Calculated properties

1. LiIn2PaTe4 (space group P2/m): r2SCAN+rVV10 L* (CIELAB colour) 71, CIELAB a* -1, CIELAB yellow-blue coordinate b* -1, C*ab 1
2. BaRh2B2 (space group I4/mmm): r²SCAN L* (CIELAB colour) 68, CIELAB a* -3, CIELAB yellow-blue coordinate b* 2, C*ab 4
3. AgSb2As (space group P4mm): r²SCAN L* (CIELAB colour) 93, CIELAB a* -3, CIELAB yellow-blue coordinate b* 7, C*ab 7
4. Bi3Te4 (space group Cmmm): r2SCAN+rVV10 L* (CIELAB colour) 86, CIELAB a* -1, CIELAB yellow-blue coordinate b* 2, C*ab 2
5. BaCu5GaP2 (space group P4/mmm): r²SCAN L* (CIELAB colour) 68, CIELAB a* 3, CIELAB yellow-blue coordinate b* 0.00, C*ab 3
6. Ba2SrB18 (space group P4/mmm): r²SCAN L* (CIELAB colour) 63, CIELAB a* 0.00, CIELAB yellow-blue coordinate b* 1, C*ab 1
7. CaMg2Cu9 (space group R-3m): r²SCAN L* (CIELAB colour) 87, CIELAB a* 3, CIELAB yellow-blue coordinate b* 7, C*ab 7
8. Mg4Co7P6 (space group Im-3m): r²SCAN L* (CIELAB colour) 79, CIELAB a* -2, CIELAB yellow-blue coordinate b* 4, C*ab 4
9. PtAuZn2 (space group Pmm2): r²SCAN L* (CIELAB colour) 83, CIELAB a* 3, CIELAB yellow-blue coordinate b* 4, C*ab 5
10. LaHg2 (space group P6/mmm): r²SCAN L* (CIELAB colour) 81, CIELAB a* 3, CIELAB yellow-blue coordinate b* 14, C*ab 14
11. TiTaInC (space group P-3m1): r²SCAN L* (CIELAB colour) 75, CIELAB a* -2, CIELAB yellow-blue coordinate b* 3, C*ab 4
12. CaRhIn (space group P-62m): r²SCAN L* (CIELAB colour) 82, CIELAB a* 1, CIELAB yellow-blue coordinate b* 0.00, C*ab 1
13. Ca2Ag4ZnAl3 (space group P-4m2): r²SCAN L* (CIELAB colour) 90, CIELAB a* 0.00, CIELAB yellow-blue coordinate b* 5, C*ab 5
14. Sr2NiNbO6 (space group I4/m): r2SCAN+U L* (CIELAB colour) 42, CIELAB a* 8, CIELAB yellow-blue coordinate b* -7, C*ab 11
15. LaScPt2Zn2 (space group P-3m1): r²SCAN L* (CIELAB colour) 77, CIELAB a* 6, CIELAB yellow-blue coordinate b* 10, C*ab 11
16. MgTa4Rh5 (space group P4/mmm): r²SCAN L* (CIELAB colour) 80, CIELAB a* -3, CIELAB yellow-blue coordinate b* 4, C*ab 5
17. Sc2HfRh (space group Cmcm): r²SCAN L* (CIELAB colour) 77, CIELAB a* -1, CIELAB yellow-blue coordinate b* 5, C*ab 5
18. K2LuIrO6 (space group Fm-3m): r²SCAN L* (CIELAB colour) 69, CIELAB a* 2, CIELAB yellow-blue coordinate b* -7, C*ab 7
19. Sr2SbAs2 (space group P4/mbm): r2SCAN+rVV10 L* (CIELAB colour) 75, CIELAB a* -4, CIELAB yellow-blue coordinate b* 1, C*ab 4
20. Sr3Pd2Ga3 (space group Cmcm): r²SCAN L* (CIELAB colour) 80, CIELAB a* -1, CIELAB yellow-blue coordinate b* 6, C*ab 6
21. Nb2Mo4Si5 (space group Ibam): r²SCAN L* (CIELAB colour) 77, CIELAB a* 1, CIELAB yellow-blue coordinate b* 2, C*ab 2
22. WMoTeSeS2 (space group P3m1): r2SCAN+rVV10 L* (CIELAB colour) 71, CIELAB a* -1, CIELAB yellow-blue coordinate b* -2, C*ab 2
23. Ti4NiZn (space group P4/mmm): r²SCAN L* (CIELAB colour) 81, CIELAB a* -5, CIELAB yellow-blue coordinate b* 9, C*ab 10
24. CaAu4Si (space group Cmcm): r²SCAN L* (CIELAB colour) 85, CIELAB a* -1, CIELAB yellow-blue coordinate b* 11, C*ab 12